Calculated properties

Q: What does r2SCAN+rVV10 give for tetragonal (P42/nmc) ZrO2 with V on 6.25% of the cation sites and N on 3.12% of the anion sites (stress-free, one quasi-random Zr30V2O62N2 cell)?
A: The mean Born effective charge on V atoms is 4.95 e, the mean Born effective charge on Zr atoms is 5.49 e, the mean Born effective charge on O atoms is -2.73 e and the mean Born effective charge on N atoms is -2.72 e.